Crystal	Symmetry	Functional	Formation energy from the elements [eV atom⁻¹]
PbP2O7	P212121	DFT (r2SCAN)	-1.89